Simulation summary

Q: What does DFT-r2SCAN give for a neutral missing O atom in Bi2PdO4 [P4/ncc] (in the oxygen-rich limit)?
A: The defect formation energy is 2.8 eV.

Q: What does DFT-r2SCAN give for a neutral missing Hf atom in full-Heusler Pd2HfGa (in the hafnium-rich limit)?
A: The defect formation energy is 1.8 eV.